Computed values

When WNi3 intermetallic [Pm-3n, #223] is calculated with GGA-PBEsol (remark: without LO-TO splitting), the highest phonon wavenumber at q = 0 (without LO–TO splitting) is 422 cm-1.
When HfMo7 intermetallic [P4/mmm, #123] is calculated with MACE-MPA-0 (machine-learned potential) (remark: without LO-TO splitting), the highest phonon wavenumber at q = 0 (without LO–TO splitting) is 238 cm-1.
We ran GFN1-xTB (tight binding) on Ga4P2AsSb [P3m1, #156] (remark: without LO-TO splitting) and found that its highest phonon wavenumber at q = 0 (without LO–TO splitting) is 333 cm-1.
We ran SevenNet-0 (machine-learned potential) on LaLuAl2O6 [P4/mmm] (remark: without LO-TO splitting) and found that its highest phonon wavenumber at q = 0 (without LO–TO splitting) is 853 cm-1.
When Al7N3As3Sb [Imm2, #44] is calculated with PET-OMAD-S (machine-learned potential) (remark: without LO-TO splitting), the highest phonon wavenumber at q = 0 (without LO–TO splitting) is 622 cm-1.
We ran PET-OMat-S (machine-learned potential) on Ba2Fe3O5 (barium iron oxide) [Cmmm, #65] (remark: doubtful: it relaxed to a cell whose proportions differ from the given one's by over 8%; without LO-TO splitting) and found that its highest phonon wavenumber at q = 0 (without LO–TO splitting) is 537 cm-1.
We ran SevenNet-0 (machine-learned potential) on Ru2Pt7 intermetallic [P-31m, #162] (remark: without LO-TO splitting) and found that its highest phonon wavenumber at q = 0 (without LO–TO splitting) is 194 cm-1.
When Ga6N2P3Sb [Pm, #6] is calculated with MACE-MPA-0 (machine-learned potential) (remark: without LO-TO splitting), the highest phonon wavenumber at q = 0 (without LO–TO splitting) is 421 cm-1.
When V2InN (vanadium indium nitride) [P63/mmc, #194] is calculated with GGA-PBEsol (remark: without LO-TO splitting), the highest phonon wavenumber at q = 0 (without LO–TO splitting) is 629 cm-1.
When TaMoN2 (tantalum molybdenum nitride) [Pmma, #51] is calculated with PET-OMAD-S (machine-learned potential) (remark: without LO-TO splitting), the highest phonon wavenumber at q = 0 (without LO–TO splitting) is 651 cm-1.
When Pb2Zn2STe3 [C2/m, #12] is calculated with MACE-MPA-0 (machine-learned potential) (remark: without LO-TO splitting), the highest phonon wavenumber at q = 0 (without LO–TO splitting) is 198 cm-1.
We ran GGA-PBEsol on Pb3ZnSTe3 [R3m] (remark: without LO-TO splitting) and found that its highest phonon wavenumber at q = 0 (without LO–TO splitting) is 317 cm-1.
When YPtAlGe [Cmcm] is calculated with SevenNet-l3i5 (machine-learned potential) (remark: doubtful: it relaxed to a cell whose proportions differ from the given one's by over 8%; without LO-TO splitting), the highest phonon wavenumber at q = 0 (without LO–TO splitting) is 326 cm-1.
We ran MACE-MPA-0 (machine-learned potential) on Fe5Co2Pt [I-4m2] (remark: without LO-TO splitting) and found that its highest phonon wavenumber at q = 0 (without LO–TO splitting) is 264 cm-1.
When TaNbSn4 [I422] is calculated with GGA-PBEsol (remark: without LO-TO splitting), the highest phonon wavenumber at q = 0 (without LO–TO splitting) is 227 cm-1.
We ran PET-OMat-S (machine-learned potential) on TiMo2Si3C6 [P3m1, #156] (remark: without LO-TO splitting) and found that its highest phonon wavenumber at q = 0 (without LO–TO splitting) is 758 cm-1.
We ran MACE-MPA-0 (machine-learned potential) on MoCoPt2 [P4/mmm] (remark: without LO-TO splitting) and found that its highest phonon wavenumber at q = 0 (without LO–TO splitting) is 189 cm-1.
We ran GGA-PBEsol on Ti2FeIr2PdZn2 [P-4m2, #115] (remark: without LO-TO splitting) and found that its highest phonon wavenumber at q = 0 (without LO–TO splitting) is 316 cm-1.
We ran SevenNet-0 (machine-learned potential) on InSnO3 (indium tin oxide) [P-31m, #162] (remark: without LO-TO splitting) and found that its highest phonon wavenumber at q = 0 (without LO–TO splitting) is 624 cm-1.
When Ti2TlN (titanium thallium nitride) [R3m, #160] is calculated with MACE-MPA-0 (machine-learned potential) (remark: without LO-TO splitting), the highest phonon wavenumber at q = 0 (without LO–TO splitting) is 535 cm-1.
When C6H4BCl3N2Se [C2/m] (at 4.5 GPa) is calculated with r²SCAN+D3(BJ) (remark: without LO-TO splitting), the highest phonon wavenumber at q = 0 (without LO–TO splitting) is 3289 cm-1.
We ran GGA-PBEsol on TaAg5 intermetallic [C2/m, #12] (remark: without LO-TO splitting) and found that its highest phonon wavenumber at q = 0 (without LO–TO splitting) is 181 cm-1.
When CaNi2Pd2Al6 intermetallic [Amm2, #38] is calculated with PET-OMat-S (machine-learned potential) (remark: without LO-TO splitting), the highest phonon wavenumber at q = 0 (without LO–TO splitting) is 337 cm-1.
We ran GGA-PBEsol on ordered Mg0.8Zn0.2Te [R3m, #160] (remark: without LO-TO splitting) and found that its highest phonon wavenumber at q = 0 (without LO–TO splitting) is 284 cm-1.